Simulation summary

Formula	Space group	Theory	Energy relative to the C2221 structure [meV/atom]
stishovite (silicon dioxide)	P4₂/mnm	BLYP	328.2